Simulation summary

Formula  Space group  System  Functional  Workfunction [eV]  experimental value
(10-14)-oriented Sn4P3 surface  R-3m, #166  -  r2SCAN+rVV10  4.29  -
(11-23)-oriented hexagonal RhB surface  -  -  r2SCAN  4.96  -
ZrIn3  I4/mmm  (112) surface  r2SCAN  4.08  -
(221)-oriented HoIn surface  Pm-3m, #221  -  r2SCAN  3.66  -
(11-20)-oriented La3Pd4 surface  R-3, #148  -  r2SCAN+rVV10  3.37  -
(011)-oriented Y5In2O2 surface  Imma, #74  -  r2SCAN  3.28  -
(001)-oriented CePd7Au4 surface  P-1, #2  -  r2SCAN  4.96  -
Pd13B2  P-1  (001) surface  r2SCAN  4.51  -
(001)-oriented Hf2TiN2 surface  Immm, #71  -  r2SCAN  3.63  -
Hf5ZrN6  C2/m  (101) surface  r2SCAN  2.15  -
(001)-oriented BaAl2Si2 surface  I4/mmm, #139  -  r2SCAN  1.55  -
Th2Ag  I4/mcm  (321) surface  r2SCAN+rVV10  3.42  -
Zr5Pb3  P63/mcm  (0001) surface  r2SCAN+rVV10  3.38  -
(10-10)-oriented Ir3Zn surface  P63/mmc, #194  -  r2SCAN  5.04  -
(111)-oriented Hf surface  Fm-3m, #225  -  r2SCAN  4.51  Hf (P63/mmc): work function 3.6 eV (Richardson value, thermionic emission)
(110)-oriented Sr2IrO4 surface  I4/mmm, #139  -  r2SCAN  4.38  -
Ti3SiC2  P63/mmc  (10-12) surface  r2SCAN  3.49  Ti3SiC2 (P63/mmc): work function 5.07 eV
(011)-oriented β-NbPd3 surface  -  -  r2SCAN  4.65  -
Li3LaPd2  P6/mmm  (0001) surface  r2SCAN  2.82  -
Th  Fm-3m  (111) surface  r2SCAN  3.52  Th (Fm-3m): work function 3.51 eV (thermionic emission)
(10-10)-oriented GaHf3N2 surface  P63/mmc, #194  -  PBEsol  3.42  -
(103)-oriented ThMn2Si2 surface  I4/mmm, #139  -  r2SCAN  3.73  -
(100)-oriented LaRu2B2 surface  Fddd, #70  -  r2SCAN  3.32  -
(100)-oriented TaCo4Al3 surface  I4/mmm, #139  -  r2SCAN  4.69  -
(11-20)-oriented Sc3Mo2Si3 surface  P63/mcm, #193  -  r2SCAN  3.14  -
(103)-oriented NaSn2Se3 surface  Immm, #71  -  r2SCAN+rVV10  4.58  -
(101)-oriented NbMo surface  Cmmm, #65  -  r2SCAN  3.86  -
(010)-oriented Ta6W3Re surface  P21/m, #11  -  r2SCAN  4.81  -
(10-14)-oriented GdZnGe surface  P63/mmc, #194  -  r2SCAN  3.85  -
HfPdCu2  Pmmn  (100) surface  r2SCAN  4.54  -
(001)-oriented Ag3BiTe4 surface  P2/m, #10  -  r2SCAN+rVV10  5.39  -
(112)-oriented CaPdIn2 surface  Cmcm, #63  -  r2SCAN  3.88  -